formula; case; functional; remark; log10 of the rate constant in cm³ molecule⁻¹ s⁻¹ (100 °C, high-pressure limit); log10 of the rate constant in cm³ molecule⁻¹ s⁻¹ (200 °C, high-pressure limit); log10 of the rate constant in cm³ molecule⁻¹ s⁻¹ (300 °C, high-pressure limit); log10 of the rate constant in cm³ molecule⁻¹ s⁻¹ (400 °C, high-pressure limit)
silylation channel of the gas-phase SiH3N(CH3)2 + SiH2Cl2 reaction leading to CH3N(CH3)SiH2SiHCl2 + H2; -; transition-state theory with Eckart tunneling on PBE0-D3(BJ)//ωB97X-D3(BJ); not checked against measurements; -41.7; -36.2; -32.5; -29.9
addition channel of the gas-phase MoOF4 + H2 reaction leading to MoH(OH)F4; -; transition-state theory with Eckart tunneling on PW6B95-D3(BJ)//ωB97X-D3(BJ); "not checked against measurements; may be far slower at low pressure"; -42.8; -36.4; -32.1; -29.1
gas-phase ligand exchange Pt(MeCp)(CH3)3 + AlH(CH3)2 → PtH(MeCp)(CH3)2 + Al(CH3)3; -; transition-state theory with Eckart tunneling on PW6B95-D3(BJ)//ωB97X-D3(BJ); not checked against measurements; -20.4; -19.5; -18.9; -18.4
addition channel of the gas-phase VOCl3 + NH3 reaction leading to V(NH2)(OH)Cl3; -; transition-state theory with Eckart tunneling on ωB97M-V//ωB97X-D3(BJ); "not checked against measurements; may be far slower at low pressure"; -38.1; -33.0; -29.6; -27.1
the gas-phase reaction CH3CH2OH + cyclo[NHSiH2NHSiH2] → CH3CH2OSiH2NHSiH2NH2; "second reactant: a molecular model of a silazane ring of two Si; surface modeled: silicon nitride"; transition-state theory with Eckart tunneling on PW6B95-D3(BJ)//ωB97X-D3(BJ); "not checked against measurements; a structure keeps a stray imaginary mode"; -20.2; -19.1; -18.4; -17.9
TiBr4 + SiH2Cl2 → TiHBr3 + SiHBrCl2 (gas-phase ligand exchange); -; transition-state theory with Eckart tunneling on ωB97M-V//ωB97X-D3(BJ); "not checked against measurements; part of the path wasn't followed, so the barrier may be higher"; -30.7; -27.3; -25.1; -23.5
gas-phase reaction Zr(N(CH3)2)4 + cyclo[OSiH2OSiH2] → Zr(OSiH2OSiH2N(CH3)2)(N(CH3)2)3; "second reactant: a molecular model of a siloxane ring of two Si; surface modeled: silica"; transition-state theory with Eckart tunneling on PBE0-D3(BJ)//ωB97X-D3(BJ); "not checked against measurements; in ωB97M-V at 300 °C it's limited by collisions, so only an upper bound; overstated, as the saddle lies below the reactants"; -9.6; -9.5; -9.5; -9.4
Ru(dmbd)(CO)2(g) + SiH2Cl2(g) → Ru(SiH2Cl)(dmbd)Cl(CO)2(g) (oxidative addition); dmbd: 2,3-dimethylbutadiene; transition-state theory with Eckart tunneling on ωB97M-V//ωB97X-D3(BJ); "this method missed its lab check on rates; part of the path wasn't followed, so the barrier may be higher; overstated, as the saddle lies below the reactants; may be far slower at low pressure"; -15.6; -15.7; -15.8; -15.8
gas-phase reaction HfCpCl3 + Si(NH2)(OSiH3)3 → Hf(NHSi(OSiH3)3)Cl3 + CpH; "second reactant: a molecular model of an amino group on oxide; surface modeled: silicon oxynitride"; transition-state theory with Eckart tunneling on PBE0-D3(BJ)//ωB97X-D3(BJ); "not checked against measurements; another of the model's groups binds in the highest saddle, which may lie too low"; -28.9; -26.7; -25.3; -24.2
gas-phase abstraction Ta((CH3)3CN)(N(CH3)2)3 + H → Ta(CH3C(CH2)(CH3)N)(N(CH3)2)3 + H2; -; transition-state theory with Eckart tunneling on PBE0-D3(BJ)//ωB97X-D3(BJ); not checked against measurements; -13.9; -13.1; -12.6; -12.2
silylation channel of the gas-phase HfI4 + Si2H6 reaction leading to Hf(SiH3)I3 + SiH3I; -; transition-state theory with Eckart tunneling on r²SCAN-D4//ωB97X-D3(BJ); not checked against measurements; -34.9; -30.5; -27.7; -25.7
SiBr4 + N2H4 → SiBr3NHNH2 + HBr (gas-phase protonolysis); -; transition-state theory with Eckart tunneling on ωB97M-V//ωB97X-D3(BJ); this method missed its lab check on rates; -19.5; -18.4; -17.7; -17.2
the gas-phase ligand exchange Ga(C2H5)3 + SiH2Cl2 → Ga(C2H5)2Cl + SiH2ClCH2CH3; -; transition-state theory with Eckart tunneling on r²SCAN-D4//ωB97X-D3(BJ); not checked against measurements; -26.8; -24.4; -22.9; -21.7
MoF5 + BH3 → MoHF4 + BH2F (gas-phase ligand exchange); -; transition-state theory with Eckart tunneling on r²SCAN-D4//ωB97X-D3(BJ); "not checked against measurements; in ωB97M-V at 300 °C it's limited by collisions, so only an upper bound; overstated, as the saddle lies below the reactants"; -9.2; -9.2; -9.2; -9.3
the gas-phase ligand exchange Ru(acac)2(CO)2 + SiH2Cl2 → Ru(acac)Cl(CO)2 + SiH2ClOC(CH3)(CHC(CH3)(O)); acac: acetylacetonate; transition-state theory with Eckart tunneling on r²SCAN-D4//ωB97X-D3(BJ) (ωB97X-V for some structures); not checked against measurements; -29.1; -26.2; -24.3; -23.0
oxidative addition Pt(CH3)2(CO)(g) + HCl(g) → PtH(CH3)2Cl(CO)(g); -; transition-state theory with Eckart tunneling on r²SCAN-D4//ωB97X-D3(BJ); "the same calculation in ωB97M-V missed its lab check on rates; overstated, as the saddle lies below the reactants; may be far slower at low pressure"; -11.0; -11.4; -11.7; -11.8